Task: estimate the rev-vdW-DF2 result for a sheet of WMo2O8 [P-3m1] (2 layers).
Answer: work function 6.11 eV

Task: estimate the DFT (r2SCAN) result for a (101) slab of NbSn2 [I4/mcm] (slab thickness = 4.3 Å).
Answer: work function 4.37 eV

Q: What does DFT (r2SCAN) give for a (001) slab of Pt8Ni [I4/mmm] (slab thickness = 3.9 Å)?
A: The surface energy is 2.12 J/m².

Q: What does DFT (PBEsol) give for Zr substituting for Sc (12-fold site) in Sc3Zn9Al2 [C2/m] (1 in 6)?
A: The substitution energy is 0.28 eV.

Task: estimate the HISS result for a (010) slab of Y6CuSe3S2 [C2/m] (slab thickness = 17.8 Å) (remark: doubtful: it includes the strain energy of another functional's geometry).
Answer: surface energy 0.98 J/m²

Task: estimate the DFT (r2SCAN) result for a (110) slab of Rb3RhH6 [Fm-3m] (slab thickness = 9.1 Å).
Answer: computed band gap 2.33 eV

Task: estimate the DFT (r2SCAN) result for Y8Ge5Sn [I-4].
Answer: lattice constant a 8.949 Å and lattice constant c 8.887 Å

Q: What does CAM-B3LYP give for the Cu_Mg defect (site 2 of 3) in Mg5Zn3O8 [R-3m] (20% Cu-doped)?
A: The computed widest gap near the Fermi level is 6.670 eV, the computed gap between filled and empty levels is 6.670 eV, the net spin moment of the cell is 1 μB and the largest spin moment on one atom is 0.742 μB.

Q: What does G0W0+BSE give for β-tridymite silicon dioxide?
A: The binding energy of the lowest direct exciton is 1.510 eV and the refractive index at 589 nm with excitons is 1.467.
Measurements on it find a refractive index of 1.47 (tridymite, high-temperature form). Measurements on SiO2 (α-quartz, P3121) find an exciton binding energy of 0.6 eV (single crystal, approximate, absorption edge minus first exciton peak).

Task: estimate the DFT (r2SCAN) result for the Sn_In defect in Sc2InN3 [Cmcm] (25% Sn-doped).
Answer: lattice constant a 4.562 Å, lattice constant b 13.60 Å, lattice constant c 4.550 Å, mean distance from the doped site to its 6 nearest neighbours 2.238 Å and change in volume per atom -0.421 %

Task: estimate the r2SCAN+SOC result for a (10-10) slab of CaLa2Te3 [P-3m1] (slab thickness = 11.7 Å).
Answer: surface energy 0.98 J/m²

Task: estimate the MS-PBEl result for Ba3Ga4Si2 [C2/m].
Answer: density of states within about 0.2 eV of the Fermi level 0.441 states/eV per atom

Q: What does DFT (r2SCAN) give for ZrNbW4Cr2N4 [I4mm]?
A: The density is 12.69 g/cm³, the mean distance to the nearest neighbour is 2.118 Å, the lattice constant a is 4.313 Å, the lattice constant c is 15.18 Å, the mean distance from Nb to its 5 nearest neighbours is 2.219 Å and the mean distance from Zr to its 5 nearest neighbours is 2.197 Å.

Q: What does MACE-MPA-0 (machine-learned potential) give for the V_K⁰ defect (next to 1 Sb) in K2Ca2SbBi [P4mm] (24-atom simulation cell, with respect to the elemental phases)?
A: The defect formation energy is 1.20 eV.

Task: estimate the WC result for the Mn_Co defect in Mg4Co [C2/c] (on 1 of 6 sublattice sites).
Answer: density of states within about 0.4 eV of the Fermi level 0.581 states/eV per atom, spin polarisation near the Fermi level -34.78 %, net spin moment of the cell 7.772 μB and largest spin moment on one atom 3.429 μB

Task: estimate the r2SCAN+D3(BJ) result for the Bi_S defect in TaSnSSe3 [P3m1] (on 1 of 4 sublattice sites).
Answer: density of states within about 0.4 eV of the Fermi level 0.303 states/eV per atom